DFT results

Q: What does PBE0-D3(BJ) on r2SCAN+rVV10 geometries give for the reaction Ca-O + H2 → Ca-H + H-O of one molecule with one Ca-O bond in amorphous CaMgSi2O6 network (at one 2.45 Å bond picked for a low product, with the attacked Ca bonded to 5 O, and the leaving O to 1 Si, 1 Mg and 1 Ca at angles of 98° and 137° to the bond) (remark: a learned potential made the glass)?
A: The calculated gamma-point energy gap of the simulation cell before exposure to the molecule is 6.69 eV, the calculated Γ-point electronic gap of the cell in the initial state (molecule in place, not yet reacted) is 6.60 eV, the calculated E_g (Γ point, TS) is 6.12 eV and the calculated Γ-point electronic gap of the cell in the reaction's final state is 5.73 eV.

Q: What does r2SCAN+rVV10 give for the reaction Si-O + HCl → Si-Cl + H-O of one molecule with one Si-O bond in amorphous SiOCN with 11% H (modelled as Si40O40N18C10H14) (at one 1.62 Å bond picked for a low transition state, with the attacked Si bonded to 3 O and 1 N, and the leaving O to 2 Si at an angle of 111° to the bond) (remark: the glass is a bond-switching model)?
A: The calculated gamma-point energy gap of the simulation cell before exposure to the molecule is 4.68 eV and the calculated Γ-point electronic gap of the cell in the initial state (molecule in place, not yet reacted) is 4.77 eV.

Task: estimate the r2SCAN+rVV10 result for the reaction Na-O + H2 → Na-H + H-O of one molecule with one Na-O bond in amorphous Na2Si2O5 network (one representative site: d(Na–O) = 2.23 Å, attacked Na neighbors 5 O, leaving O neighbors 1 Si + 3 Na, ∠Na–O–X = 97°, 97°, 134° from this bond) (remark: a learned potential made the glass; the attacked bond doesn't fully break).
Answer: calculated E_g (Γ point, TS) 3.28 eV and calculated Γ-point electronic gap of the cell in the reaction's final state 3.23 eV

Q: What does r2SCAN+rVV10 give for the reaction Al-N + HCl → Al-Cl + H-N of one molecule with one Al-N bond in amorphous Al3O3N network (at one bond of length 1.87 Å chosen for a low saddle-point energy, nearest neighbours 2 O and 2 N for the attacked Al and 4 Al for the leaving N (at 82°, 110° and 156° relative to the bond)) (remark: a learned potential made the glass)?
A: The calculated gamma-point energy gap of the simulation cell before exposure to the molecule is 3.63 eV.

Task: estimate the PBE0-D3(BJ) on r2SCAN+rVV10 geometries result for the reaction Ge-Ge + H2 → Ge-H + H-Ge of one molecule with one Ge-Ge bond in amorphous GeSe (at one 2.55 Å bond picked as typical, with the attacked Ge bonded to 2 Se and 2 Ge, and the leaving Ge to 3 Se and 1 Ge at angles of 105°, 115° and 132° to the bond) (remark: a learned potential made the glass; a higher saddle may lie on the way).
Answer: calculated E_g (Γ point, TS) 1.91 eV

Q: What does PBE0-D3(BJ) on r2SCAN+rVV10 geometries give for the reaction Hf-N + HCl → Hf-Cl + H-N of one molecule with one Hf-N bond in amorphous Hf2Si2O5N2 network (at one 2.17 Å bond picked as typical, with the attacked Hf bonded to 3 N and 5 O, and the leaving N to 1 Si and 3 Hf at angles of 90°, 109° and 125° to the bond) (remark: a learned potential made the glass; the molecule falls apart with no barrier; the attacked bond doesn't fully break)?
A: The calculated Γ-point electronic gap of the cell in the reaction's final state is 5.04 eV.

Q: What does PBE0-D3(BJ) on r2SCAN+rVV10 geometries give for the reaction Sn-O + NH3 → Sn-NH2 + H-O of one molecule with one Sn-O bond in amorphous ZnSnO3 network (at a 2.04 Å scissile bond chosen as representative, where the attacked tin has 6 O ligands and the leaving oxygen binds 2 Sn and 1 Zn at 127° and 128° to the bond) (remark: a learned potential made the glass; a higher saddle may lie on the way)?
A: The calculated E_g (Γ point, TS) is 3.29 eV.

Task: estimate the PBE0-D3(BJ) on r2SCAN+rVV10 geometries result for the reaction Al-O + H2 → Al-H + H-O of one molecule with one Al-O bond in amorphous HfAl2O5 network (at a 1.79 Å scissile bond chosen as representative, where the attacked aluminum has 4 O ligands and the leaving oxygen binds 1 Al and 2 Hf at 120° and 128° to the bond) (remark: a learned potential made the glass).
Answer: calculated gamma-point energy gap of the simulation cell before exposure to the molecule 6.43 eV and calculated Γ-point electronic gap of the cell in the initial state (molecule in place, not yet reacted) 6.46 eV

Q: What does PBE0-D3(BJ) on r2SCAN+rVV10 geometries give for the reaction Zr-O + HBr → Zr-Br + H-O of one molecule with one Zr-O bond in amorphous ZrO2 network (for cleavage of one 1.94 Å bond selected for a low transition-state energy, where the attacked Zr has 6 O neighbors and the departing O has 2 Zr neighbors, with an Zr–O–Zr angle of 150°) (remark: a learned potential made the glass; the molecule falls apart with no barrier; the attacked bond doesn't fully break)?
A: The calculated Γ-point electronic gap of the cell in the reaction's final state is 5.45 eV.

Q: What does PBE0-D3(BJ) on r2SCAN+rVV10 geometries give for the reaction Hf-O + HF → Hf-F + H-O of one molecule with one Hf-O bond in amorphous La2Hf2O7 network (one scissile bond (2.27 Å, chosen for a low TS), attacked Hf center bound to 6 O, leaving-group O to 2 Hf and 2 La at 90°, 97° and 171° to the scissile bond) (remark: a learned potential made the glass)?
A: The calculated gamma-point energy gap of the simulation cell before exposure to the molecule is 6.05 eV.

Q: What does r2SCAN+rVV10 give for the reaction Si-O + NH3 → Si-NH2 + H-O of one molecule with one Si-O bond in amorphous ZrSiO4 network (scission of a representative 1.64 Å bond, with 4 O around the attacked silicon and 2 Si subtending 120° at the leaving oxygen) (remark: a learned potential made the glass)?
A: The calculated gamma-point energy gap of the simulation cell before exposure to the molecule is 4.34 eV, the calculated Γ-point electronic gap of the cell in the initial state (molecule in place, not yet reacted) is 4.18 eV and the calculated Γ-point electronic gap of the cell in the reaction's final state is 3.88 eV.

Q: What does PBE0-D3(BJ) on r2SCAN+rVV10 geometries give for the reaction Zn-O + H2 → Zn-H + H-O of one molecule with one Zn-O bond in amorphous InGaZnO4 network (at one 1.99 Å bond picked for a low product, with the attacked Zn bonded to 4 O, and the leaving O to 1 Ga, 1 Zn and 1 In at angles of 100° and 116° to the bond) (remark: a learned potential made the glass; reducing the cations instead may be far more favourable)?
A: The calculated E_g (Γ point, TS) is 3.48 eV and the calculated Γ-point electronic gap of the cell in the reaction's final state is 3.46 eV.

Task: estimate the PBE0-D3(BJ) on r2SCAN+rVV10 geometries result for the reaction Si-H + NH3 → Si-NH2 + H2 of one molecule with one Si-H bond in a-Si:H with C_H = 10 at.% (simulation cell: H12Si108) (one bond of length 1.51 Å picked for a low product, attacked Si linked to 1 H and 3 Si, leaving H linked to 1 Si) (remark: a learned potential made the glass).
Answer: calculated gamma-point energy gap of the simulation cell before exposure to the molecule 2.23 eV, calculated Γ-point electronic gap of the cell in the initial state (molecule in place, not yet reacted) 2.22 eV and calculated Γ-point electronic gap of the cell in the reaction's final state 2.23 eV

Q: What does PBE0-D3(BJ) on r2SCAN+rVV10 geometries give for the reaction La-O + H2O → La-OH + H-O of one molecule with one La-O bond in amorphous La2O3 (at one 2.45 Å bond picked for a low transition state, with the attacked La bonded to 6 O, and the leaving O to 4 La at angles of 91°, 102° and 152° to the bond) (remark: a learned potential made the glass)?
A: The calculated gamma-point energy gap of the simulation cell before exposure to the molecule is 5.41 eV and the calculated Γ-point electronic gap of the cell in the initial state (molecule in place, not yet reacted) is 5.43 eV.